Computed values

formula, system, theory, remark, harm. freq. [cm^-1], harmonic frequency ω of the deuterated analog (D for H) [cm^-1]
low-cristobalite SiO2(101) (single-silanol coverage: 4.9 nm⁻²), "band of the bend of OH bonded to B (mixed with the Si-O stretch of O bonded to B and Si; B-O stretch of O bonded to B and Si; the higher in wavenumber of 2 such; one mode per cell) at the reacting site before the step B-O-H* + HfCl4 → B-O-HfCl3* + HCl (earlier: BCl3 binds at O-H and loses Cl as HCl, then H2O replaces the grafted group's Cl with OH, releasing HCl (twice)), slab model with a cell area of 1.6 nm²", r2SCAN+rVV10, such values missed their lab check in r2SCAN+rVV10, 1103, 1060